Formula  Symmetry  Case  Method  Result
Fe9Co4  I4/m  (231) surface  r2SCAN  WF 4.90 eV
Cu2FeAlO5  P-1  -  r²SCAN+U  net spin moment 0.00 μB per atom